At the hybrid DFT (HSE06) level, the (1 0 0) surface plane of tetragonal BaMnP in P4/nmm (5.7 Å film) shows a DOS near EF (about ±0.2 eV) of 0.421 states/eV per atom, a degree of spin polarisation around EF of -15.26 % and a highest spin moment of any atom of 3.508 μ_B.

According to MVS, monoclinic TaSn2S3TeSe2 in Cm (remark: doubtful: the average over energy may be far from the value at the Fermi level itself, and can even change the other way) has a DOS near EF (about ±0.4 eV) of 0.318 states/eV per atom.

According to DFT (r2SCAN), the (11-20) surface plane of rhombohedral InGaO2 in R-3m (7.5 Å film) (remark: doubtful) has a work function of 4.14 eV.

According to WC, V8Ga4BC3 in R3m has a DOS near EF (about ±0.4 eV) of 0.523 states/eV per atom.

At the DFT-PBEsol level, monoclinic Sc4SbTeSe2 in P2/m shows a bulk modulus K of 80 GPa.

At the DFT (r2SCAN) level, BaAg4 in Fmmm shows a DOS near EF (about ±0.4 eV) of 0.305 states/eV per atom.

According to HLE17, a lutetium dopant on a lead site (Lu_Pb) in B1 PbSe (12.5% Lu) has a theoretical maximum bandgap in the neighbourhood of the Fermi energy of 1.353 eV and a theoretical energy gap between occupied and unoccupied states of 0.000 eV. Experiment gives undoped PbSe (Fm-3m) a band gap of 0.27 eV (approximate).

At the vdW-DF3-opt2 level, Na substituting for Zr in ZrTe in P-6m2 (6.25% Na) shows a DOS near EF (about ±0.4 eV) of 0.494 states/eV per atom.